Simulation summary

1. orthorhombic Ag<sub>2</sub>HgSI<sub>2</sub> (Cmc2<sub>1</sub>), (100) surface plane, 6.8 Å film: r2SCAN+rVV10 ionization potential 6.1 eV
2. hexagonal NiSe (P6<sub>3</sub>/m), (0001) surface plane, 3.7 Å film: PBEsol ionization potential 5.1 eV
3. TaWReS<sub>6</sub>, Cl-on-S substitution (next to 1 Re and 2 W) in a sheet, 1 in 30: HISS (remark: doubtful) ionization potential 6.0 eV
4. trigonal CsCdTlCl<sub>6</sub> (P312), (11-20) surface plane, 6.8 Å film: PBEsol ionization potential 7.4 eV